[r2SCAN+D4] CdMgS₄Zn₂ (Cm, #8) (remark: doubtful: it includes the strain energy of another functional's geometry): energy of mixing ΔE_mix (reference states: CdZnS₂ and MgZnS₂, both in space group Cm) = 1.217 meV per atom